Calculated properties

crystal & symmetry & case & theory & γ_surf [J/m²] \\
\hline
Co2CrVSi2 & P21/m, no. 11 & (10-1) facet & PBEsol & 2.85 \\